First-principles data

At the RPBE level, the Pt-Cd-Ga compound Pt₃Cd₃Ga₂ (No. 25) (8 GPa) shows a calculated energy gap of 0.00 eV.

According to PBEsol, Ti₂ZrNbGe₂Si₆ (No. 21) (-0.8% biaxial strain parallel to (010)) has a calculated energy gap of 0.00 eV.

According to revPBE, Cd₂SSe (No. 8) has a calculated energy gap of 0.86 eV.

According to PBE+SOC, WMoN2 (Pmm2) (+0.5% biaxial strain in the (010) plane) has a calculated energy gap of 0.00 eV.

According to PW91, the scandium aluminum nitride ScAlN₂ (No. 123) has a calculated energy gap of 0.76 eV.

According to r2SCAN, SnSi4CGe4 (Cm) has a calculated energy gap of 0.00 eV.

At the GW (G0W0@PBE) level, GaAl3P2Sb2 (P-4m2) shows a calculated energy gap of 1.38 eV.

At the HSE06@PBE level, BaTeF₆ (No. 43) ([010] axis strained uniaxially by -2%) shows a calculated energy gap of 7.15 eV.

According to HSE06, LiAgB₂Si₂ (No. 164) has a calculated energy gap of 0.00 eV.

According to GFN1-xTB (tight binding), WMo3S8 (Imm2) (-1.5% biaxial strain in the (010) plane, other dimensions held) (remark: doubtful: it relaxed to a cell whose proportions differ from the given one's by over 8%) has a calculated energy gap of 1.30 eV.

At the HSE06@PBE level, Hf₄ZrS₂Se₈ (No. 164) shows a calculated energy gap of 1.01 eV.

According to HSE06@PBE, Pb₃STe₂ (No. 139) ([001] axis strained uniaxially by -2.4%) has a calculated energy gap of 0.44 eV.

At the HSE06@PBE level, the cadmium magnesium sulfide CdMg₃S₄ (No. 38) shows a calculated energy gap of 3.57 eV.

According to PBE, Ge3Sn (P2/m) has a calculated energy gap of 0.00 eV.

At the LDA level, a sheet of Bi2SeTe2 shows a calculated energy gap of 1.07 eV.

At the rSCAN level, the lead copper titanium oxide PbCuTiO₄ (No. 107) shows a calculated energy gap of 0.00 eV.

At the optB88-vdW level, Fe2IrNi5 (I4/mmm) (at 16 GPa) shows a calculated energy gap of 0.00 eV.

According to r2SCAN+rVV10, MgTi₂S₂Se₂ (No. 12) has a calculated energy gap of 0.00 eV.

At the LDA level, HgZnSSe (R3m) (-2.4% uniaxial strain along [0001]) shows a calculated energy gap of 0.00 eV.

At the PBEsol level, the ruthenium cobalt nickel silicide RuCo₂NiSi₈ (No. 12) (-2% biaxial strain parallel to (100)) shows a calculated energy gap of 0.00 eV.

At the HSE06 level, the tin platinum sulfide SnPtS₄ (No. 164) (+1% biaxial strain parallel to (0001)) shows a calculated energy gap of 1.12 eV.

According to HSE06@PBE, corundum-type In₂O₃ (No. 167) (biaxially strained by +2% in the (0001) plane, cell otherwise fixed) has a calculated energy gap of 2.07 eV. Experiment gives unstrained In2O3 (corundum type, R-3c) a band gap of 3.0 eV (approximate).

According to GW (G0W0@PBE), HfZrSi₂O₈ (No. 38) has a calculated energy gap of 4.63 eV.

According to GW (G0W0@PBE), orthorhombic BaTiO₃ (biaxially strained by -4.5% in the (010) plane, cell otherwise fixed) has a calculated energy gap of 3.78 eV. When BaTiO3 (P4mm) is measured, the band gap is 3.2 eV (undoped).